Simulation summary

[r2SCAN] wz-GaN:Be,Hf with 4.17% Be and 4.17% Hf as percentages of all cation sites, stress-free, one quasi-random Ga44Be2Hf2N48 cell (remark: not checked against measurements): kt² = 1.6 %
[HSE06] wz-ZnO:Na,B with 16.7% Na and 16.7% B as percentages of all cation sites, stress-free, one quasi-random Zn32Na8B8O48 cell (remark: not checked against measurements): kt² = 11.0 %
[HSE06] Be-substituted wurtzite Zn0.67Mg0.33O (4.17% cation-site substitution), stress-free, one quasi-random Zn30Mg16Be2O48 cell (remark: not checked against measurements): kt² = 10.5 %
[r2SCAN] wurtzite-type ZnO containing Y at 4.17% of cation sites and charge-balancing cation vacancies at 2.08% of cation sites, stress-free, one quasi-random Zn45Y2O48 cell (remark: not checked against measurements): kt² = 8.9 %